| compound | space group | system | functional | remark | result |
|---|---|---|---|---|---|
| orthorhombic Nb₂AsP | No. 44 | uniaxial strain ε = +1.5% along [001] | r2SCAN | - | theoretical bandgap energy 0.00 eV |
| hexagonal WMoS₄ | No. 187 | uniaxial strain ε = +2% along [1-100] | PBE+D3(BJ) | - | minimum optical phonon frequency ω_min at the Γ point (imaginary modes negative) 33.01 cm⁻¹; mean clamped-ion dielectric constant 12.29; isotropically averaged refractive index n(λ → ∞) 3.506 |
| YGa3InN5 | Imm2 | - | r2SCAN | - | electron band mass 0.37 m₀ |
| tetragonal CoAgAl₂ | No. 123 | - | MACE-MPA-0 (machine-learned potential) | not the ground state | elastic stiffness c44 83.73 GPa; Poisson's ratio (Voigt–Reuss–Hill average) 0.332; vL (polycrystal) 5.602 km/s; vt (polycrystal) 2.810 km/s; ΘD (elastic) 389.5 K |